Computed values

HSE06 ΔSCF on r²SCAN geometries gives the C-F pair (C_i–F_i) in 4H-silicon carbide (P6_3mc) (4H polytype, charge -3, atom: Si with 5 C at 1.82 to 1.98 Å, 2.0 Å from the defect) (remark: such values missed their lab check; the frozen core may make Si's shifts 10 to 20% too large) a Si 2p core-level shift relative to the same site in the perfect crystal of -1.46 eV and a Si 2p XPS chemical shift vs. the mean of all silicon sites in the defect-free crystal of -1.44 eV.

HSE06 ΔSCF gives a Si atom (bonded to 3 C at 1.85 to 1.92 Å; 1.9 Å from the defect's centre; 5.6 Å into the 4H-SiC from the interface) at a C vacancy (charge 0; 5.6 Å into the 4H-SiC from the interface) in a stack of SiO2/4H-SiC(1-100) interface (remark: atoms' shifts narrowly missed their lab check; one small model of the interface; the frozen core made Si's shifts 12% too large in test molecules) a shift in the silicon 2p core-electron binding energy from its mean inside the pristine 4H-SiC of -0.54 eV.

HSE06 ΔSCF gives a Si atom (bonded to 4 O at 1.62 to 1.64 Å; 2.8 Å from the defect's centre; 3.7 Å into the amorphous SiO2 from the other interface) at an O vacancy (charge +2; 5.1 Å into the amorphous SiO2 from the interface) in a stack of SiO2 over Si3N4 (remark: atoms' shifts narrowly missed their lab check; one small model of the interface; the frozen core made Si's shifts 12% too large in test molecules) a defect-induced shift in the Si 2p binding energy of the same atom of 1.17 eV.

r²SCAN ΔSCF on HSE06 geometries gives a Si atom (bonded to 1 H at 1.49 Å, 2 O at 1.63 Å and 1 Ge at 2.46 Å; bonded to the added H; 0.5 Å into the amorphous SiO2 from the Si0.75Ge0.25/SiO2 interface at the channel's upper face) at interstitial H (charge 0; spin moment 1 μB; 1.4 Å into the amorphous SiO2 from the Si0.75Ge0.25/SiO2 interface at the channel's upper face) in a stack of HfO2 with an interfacial layer of SiO2 on Si0.75Ge0.25(001) strained to match silicon (remark: atoms' shifts narrowly missed their lab check; one small model of the interface; the alloy is an ordered stand-in; the mean of any spin-split line; the frozen core made Si's shifts 12% too large in test molecules; includes this model's interface dipole) a Si 2p CLS vs. the mean BE in the defect-free Si0.75Ge0.25 interior of 2.14 eV.

PBEsol ΔSCF on HSE06 geometries predicts that a Si atom (bonded to 4 O at 1.62 to 1.63 Å; 4.4 Å from the defect's centre; 1.1 Å into the amorphous SiO2 from the Si/SiO2 interface at the channel's lower face) at interstitial H (charge -1; 0.6 Å into the amorphous SiO2 from the SiO2/HfO2 interface nearest the channel's lower face) in a stack of HfO2/SiO2 on Si(110) (remark: atoms' shifts narrowly missed their lab check; one small model of the interface; the frozen core made Si's shifts 12% too large in test molecules; includes this model's interface dipole) has a BE(Si 2p) − mean BE(Si 2p inside defect-free Si) of 2.90 eV, an initial-state contribution to the Si 2p core-level shift relative to the mean line position inside the defect-free Si of 1.21 eV and a final-state component of the Si 2p CLS (vs. defect-free Si interior average) of 1.69 eV.

PBEsol ΔSCF on HSE06 geometries gives a Si atom (bonded to 3 Si at 2.35 to 2.39 Å; 2.1 Å from the defect's centre; 0.7 Å into the Si0.5Ge0.5 from the interface) at a Si vacancy (charge -1; spin moment 1 μB; 2.1 Å into the Si0.5Ge0.5 from the interface) in a stack of Si0.5Ge0.5 biaxially strained to match the underlying Si(001) substrate (remark: atoms' shifts narrowly missed their lab check; one small model of the interface; the mean of any spin-split line; includes a move of the unpaired electrons, which photoemission may not show; the frozen core made Si's shifts 12% too large in test molecules) a Si 2p CLS vs. the mean BE in the defect-free Si0.5Ge0.5 interior of -0.74 eV.

r²SCAN ΔSCF on HSE06 geometries gives a Si atom (bonded to 1 H at 1.48 Å, 2 O at 1.63 to 1.64 Å and 1 Si at 2.36 Å; bonded to the added H; 0.1 Å into the Si0.75Ge0.25 from the interface) at interstitial H (charge 0; spin moment 1 μB; 0.9 Å into the amorphous SiO2 from the interface) in a stack of SiO2/Si0.75Ge0.25(001) strained to Si (remark: atoms' shifts narrowly missed their lab check; one small model of the interface; the alloy is an ordered stand-in; the mean of any spin-split line; the frozen core made Si's shifts 12% too large in test molecules) a Si 2p CLS vs. the mean BE in the defect-free Si0.75Ge0.25 interior of 2.09 eV.

r²SCAN ΔSCF on HSE06 geometries predicts that a Si atom (bonded to 4 Si at 2.37 to 2.54 Å; 1.4 Å from the defect's centre; 0.3 Å into the Si from the interface) at an O vacancy (charge 0; 0.9 Å into the amorphous SiO2 from the interface) in a stack of SiO2/Si(110) interface (remark: atoms' shifts narrowly missed their lab check; one small model of the interface; the frozen core made Si's shifts 12% too large in test molecules) has a BE(Si 2p) − mean BE(Si 2p inside defect-free Si) of 0.36 eV.

HSE06 ΔSCF gives a Si atom (bonded to 3 O at 1.62 to 1.68 Å and 1 Si at 2.60 Å; 1.4 Å from the defect's centre; 3.2 Å into the amorphous SiO2 from the interface) at an O vacancy (charge 0; 3.4 Å into the amorphous SiO2 from the interface) in a stack of HfO2 (monoclinic, (001) orientation) on SiO2 (amorphous) (remark: atoms' shifts narrowly missed their lab check; one small model of the interface; the frozen core made Si's shifts 12% too large in test molecules) a defect-induced shift in the Si 2p binding energy of the same atom of -0.65 eV.

HSE06 ΔSCF predicts that a Si atom (bonded to 1 H at 1.45 Å and 3 O at 1.61 to 1.71 Å; bonded to the added H; 1.2 Å into the amorphous SiO2 from the SiO2/Hf0.5Zr0.5O2 interface nearest the channel's lower face) at interstitial H (charge -1; 2.2 Å into the amorphous SiO2 from the SiO2/Hf0.5Zr0.5O2 interface nearest the channel's lower face) in a stack of Hf0.5Zr0.5O2-on-SiO2 dielectric stack on the (001) surface of silicon (remark: atoms' shifts narrowly missed their lab check; one small model of the interface; the frozen core made Si's shifts 12% too large in test molecules) has a defect-induced shift in the Si 2p binding energy of the same atom of -1.16 eV.